DFT results

r2SCAN meta-GGA predicts that orthorhombic HfTi3N4 in Cmmm, orthorhombic has an average DOS within approximately ±0.4 eV of the Fermi level of 0.408 states/eV per atom. DFT (PBEsol) gives the (100) surface of tetragonal CoNi2Si6 in I4/mmm, tetragonal (5.7 Å film) a γ_surf of 1.76 J m⁻². DFT (PBEsol) gives the (11-20) surface of wurtzite AlSb in P6_3mc, hexagonal (8.7 Å film) an ionization potential of 5.08 eV. Experiment gives AlSb (F-43m) an ionisation energy of 5.2 eV. DFT (PBE) gives the (111) surface of Zr3Al in Pm-3m (7.6 Å film) an average DOS within approximately ±0.2 eV of the Fermi level of 1.810 states/eV per atom. DFT (PBEsol) gives the (11-20) surface of rhombohedral InGa4P5 in R3m, rhombohedral (5.9 Å film) a γ_surf of 0.84 J m⁻². DFT-LDA predicts that a nitrogen-for-oxygen substitution (N_O) (6-fold site) in hexagonal La2O3 (under +1% of biaxial strain in the (0001) plane, 1 in 18) (remark: doubtful: it includes the strain energy of another functional's geometry) has a substitution energy of 5.26 eV. DFT (PBEsol) gives a neutral vacancy on the nitrogen sublattice (V_N) (next to 3 Ge) in tetragonal Ge5SiN8 in I-4, tetragonal (28-atom cell, from the pure elements) a defect formation enthalpy ΔHf of 2.61 eV. GFN1-xTB (tight binding) predicts that a chlorine-for-selenium substitution (Cl_Se) (next to 3 Nb) in trigonal NbWS2Se2 in P3m1, trigonal (12.5% Cl) has an average DOS within approximately ±0.4 eV of the Fermi level of 0.439 states/eV per atom. DFT (PBE) predicts that rhombohedral Na3LiNb4O12 in R3, rhombohedral has an E_form of -2.56 eV per atom. DFT-LDA predicts that the (11-20) surface of trigonal SnSi3 in P3m1, trigonal (8.1 Å film, hydrogen-capped) has an ionization potential of 4.88 eV. SCAN predicts that the (11-20) surface of Si2CGe in R3m (10.0 Å film) has a workfunction of 4.57 eV. PET-OMat-S+D3(BJ) (machine-learned potential) predicts that monoclinic Ag4AlGa3Se4Te4 in C2, monoclinic has an average volume per atom of 27.3 Å^3/atom. DFT (PBE) predicts that the (110) surface of monoclinic Pb5S2Se3 in C2/m, monoclinic (12.3 Å film) has an electron affinity χ of 3.85 eV. r2SCAN meta-GGA gives a lead-for-zirconium substitution (Pb_Zr) in triclinic HfZrN2 in P-1, triclinic (1 in 8) an average DOS within approximately ±0.4 eV of the Fermi level of 0.277 states/eV per atom. SevenNet-l3i5 (machine-learned potential) predicts that TaW3GeSi7 in Cm has an E_form of -0.33 eV per atom. DFT (PBE) predicts that Mg3In2SiO8 in Cm has an electron effective mass m* of 0.30 m_0.